Computed values

crystal  functional  remark  ideal work of separation [J/m^2]
MnAl(201) on cubic GaN(110)  r²SCAN+rVV10  this method failed a lab check: work of separation  1.89